First-principles data

Stillinger-Weber (force field) run on CdHgS2 (R3m) finished: lowest q = 0 optical phonon frequency ν_opt (minus sign if imaginary) = 44.84 cm^-1
PET-OMat-S (machine-learned potential) run on YV2Ga2 (#139) finished: lowest q = 0 optical phonon frequency ν_opt (minus sign if imaginary) = 126.8 cm^-1
DFT-r2SCAN run on LiCd2GaS4 (#121), +3% biaxial strain parallel to (001) finished: lowest q = 0 optical phonon frequency ν_opt (minus sign if imaginary) = 66.50 cm^-1
DFT-r2SCAN run on Sn6SiO8 (#216), at 5 GPa finished: lowest q = 0 optical phonon frequency ν_opt (minus sign if imaginary) = -79.62 cm^-1
PET-OMat-S (machine-learned potential) run on La3MgN (#123) finished: lowest q = 0 optical phonon frequency ν_opt (minus sign if imaginary) = 72.24 cm^-1
SevenNet-l3i5+D3(BJ) (machine-learned potential) run on B2PSb (#160), under uniaxial strain of -1% in the [11-20] direction finished: lowest q = 0 optical phonon frequency ν_opt (minus sign if imaginary) = 78.69 cm^-1
DFT-PBEsol run on Ga2Al2PAs3 (#42), +0.75% biaxial strain parallel to (001) finished: lowest q = 0 optical phonon frequency ν_opt (minus sign if imaginary) = 87.05 cm^-1
DFT-PBEsol run on Mo2Al (#63) finished: lowest q = 0 optical phonon frequency ν_opt (minus sign if imaginary) = 113.2 cm^-1, total EPC strength λ = 0.451, electron mean free path (EMFP) at 300 K = 5.969 nm